## Mn3Fe2SnP6O24 in No. 1
r²SCAN+U results
mean electron effective mass: 5.60 m_e

## C10H8N2O2 in C2/c
r²SCAN+rVV10 results
mean electron effective mass: 6.90 m_e